Simulation summary

AlCuAu2 [No. 123]
functional: DFT-LDA
bulk modulus: 171 GPa

GaAl4N5 [I4/m]
functional: PET-OMat-S+D3(BJ) (machine-learned potential)
bulk modulus: 253 GPa